Computed values

5-cation-layer free-standing (111) slab of cubic P-43m ZrO2, in-plane lattice relaxed, with areas as cut, bare, held to its symmetry by r2SCAN on r2SCAN+rVV10 geometries (remark: not checked against measurements; keeps its phase only while its symmetry is held) -> surface energy (mean of both faces) 1.05 J/m², energy relative to the bulk monoclinic (P21/c) phase 408.6 meV per cation, magnitude of the difference between its faces' vacuum levels 0.10 eV